| Crystal | Space group | System | Functional | Remark | Result |
|---|---|---|---|---|---|
| cubic Ru | Fm-3m, #225 | under equibiaxial tensile strain in the (111) plane, relaxed along the normal | DFT (r2SCAN) | run without spin, though a magnetic state lies lower at the highest stress; past the first instability in r2SCAN | Ru–Ru distance for the most elongated neighbor pair under 15% biaxial strain 3.078 angstrom; Ru–Ru distance for the most elongated neighbor pair under 16% biaxial strain 3.104 angstrom |
| cubic RuSi | Pm-3m, #221 | compressive loading in the [110] direction, uniaxial stress state | DFT (r2SCAN) | run without spin, though a magnetic state lies lower at the highest stress | length of the most stretched Ru–Ru bond at 0% compressive strain 2.913 angstrom; length of the most stretched Ru–Ru bond at 0.8% compressive strain 2.916 angstrom; length of the most stretched Ru–Ru bond at 2% compressive strain 2.921 angstrom; length of the most stretched Ru–Ru bond at 4% compressive strain 2.934 angstrom; length of the most stretched Ru–Ru bond at 6% compressive strain 2.951 angstrom; length of the most stretched Ru–Ru bond at 8% compressive strain 2.971 angstrom |